Computed values

formula	space group	method	field gradient Vzz (In) [×10²¹ V/m²]	field gradient Vzz (N) [×10²¹ V/m²]
antiperovskite InNNd3	Pm-3m	r²SCAN	0.00	0.00